Compound, Space group, Method, V/N [Å³ per atom]
Zr2CoRhBi2, Pm, DFT-r2SCAN, 20.9